DFT results

We ran r2SCAN with independent particles and r2SCAN's gap, where absorption reaches 1 per μm on CaLu2O4 (Pnma, no. 62) (gap: own, wavelength: 589, thickness: 500) (remark: 0.64 eV above the gap) and found that its photon energy at which absorption reaches 1 per μm is 4.67 eV.

We ran HSE06 with spin-orbit coupling where it matters, averaged at 300 K, over all directions on MoSiP4 (R3m, no. 160) and found that its mean hole mass in HSE06 is 0.55 mₑ.

We ran Boltzmann equation in PET-MAD, on a structure that the potential relaxed and DFT didn't on Cs2PbSn (I4122) (temperature: 300) and found that its mean lattice thermal conductivity at 300 K by the Boltzmann equation in a learned potential is 0.25 W/(m K), its lattice thermal conductivity in its best direction at 300 K by the Boltzmann equation in a learned potential is 0.25 W/(m K), its lattice thermal conductivity in its worst direction at 300 K by the Boltzmann equation in a learned potential is 0.24 W/(m K), its ratio of the best direction's lattice thermal conductivity to the worst's at 300 K by the Boltzmann equation in a learned potential is 1.04, its mean lattice thermal conductivity with one isotope of each element at 300 K by the Boltzmann equation in a learned potential is 0.25 W/(m K) and its mean width of the phonons, as a share of their frequency, at 300 K by the Boltzmann equation in a learned potential is 3.60 %.

When RaPtH3 (C2/c, no. 15) is calculated with r2SCAN+rVV10, the magnetic moment is 0.0 μB/atom.

In experiments on Lu2O3 (bixbyite, Ia-3), the thermal conductivity is 12.6 W/(m K). When Lu2O3 (R-3c) (temperature: 300) is calculated with r²SCAN, the lattice thermal conductivity in its best direction at 300 K by the Boltzmann equation in r2SCAN is 15.86 W/(m K), the mean lattice thermal conductivity with one isotope of each element at 300 K by the Boltzmann equation in r2SCAN is 15.67 W/(m K), the share of the heat-carrying phonons' scattering that is by four-phonon collisions at 300 K by the Boltzmann equation in r2SCAN is 3.8 %, the free path beyond which half of the heat is carried at 300 K by the Boltzmann equation in r2SCAN is 162.6 nm, the lattice thermal conductivity along a at 300 K by the Boltzmann equation in r2SCAN is 15.86 W/(m K) and the lattice thermal conductivity along b at 300 K by the Boltzmann equation in r2SCAN is 15.86 W/(m K).

We ran r2SCAN+rVV10 on Tl2GeS4 (P21/c, no. 14) and found that its largest acousto-optic figure of merit for longitudinal sound is 625.59 10⁻¹⁵ s³/kg, its largest Brillouin figure n⁷p²/ρv is 4009.8 10⁻⁹ m² s/kg, its change of the mean refractive index with pressure is 107.75 10⁻³ per GPa and its largest stress-optic coefficient is 78.1 per TPa.

We ran r²SCAN on antiperovskite Mg3BiN and found that its shear modulus is 62 GPa and its Young's modulus is 148 GPa.

When the Pd2InSn(1 1 0) surface (Fm-3m, no. 225) is calculated with r²SCAN, the surface energy is 0.6 J/m2.

We ran HSE06 on Ge2SiI6 (R-3, no. 148) and found that its calculated least direct gap is 2.39 eV.

When the Ca3LaHfTaO9(1 0 0) surface (P21/c, no. 14) is calculated with r²SCAN, the surface energy is 1.2 J/m2.

We ran r²SCAN on the ScWC2(10-12) surface (P63/mmc, no. 194) (another cut) and found that its surface energy is 2.2 J/m2.

When SiAsPS6 (Cc) is calculated with r2SCAN+rVV10, the volume is 24 Å³/atom.

When ZnIn7Ga2ON9 (Cm, no. 8) is calculated with r²SCAN, the magnetic moment is 0.0 μB/atom.

When Ca3Ta2Nb4O12 (Pmc21, no. 26) is calculated with r²SCAN, the density is 6.55 g/cm³, the energy above competing phases is 112 meV/atom, the cohesive energy is 6.73 eV/atom and the states at Fermi level is 0.24 per eV per atom.

We ran r2SCAN+rVV10 on Zn3Sn2Te5 (Cm) and found that its density is 5.87 g/cm³ and its cohesive energy is 2.77 eV/atom.

When Sr2CaP2 (Cmc21, no. 36) is calculated with r2SCAN+rVV10, the formation energy is -1.3 eV/atom.